| Compound | Space group | Case | Functional | Remark | Result |
|---|---|---|---|---|---|
| Mg2Pb5Se2Te5 | R3m | - | DFT (r2SCAN) | - | energy of formation -0.68 eV per atom |
| PbTi2ZrO6 | Fm-3m | at 8 GPa | DFT (r2SCAN) | doubtful | density of states within about 0.2 eV of the Fermi level 0.300 states/eV per atom; largest spin moment on one atom 1.053 μB |
| Ag6InSb | I4/mmm | - | hybrid DFT (HSE06) | - | bulk modulus 75 GPa |
| VNi2Se6 | C2/m | on the lattice of VNi2Te6 | r2SCAN+rVV10 | - | net moment 0.18 μB per atom |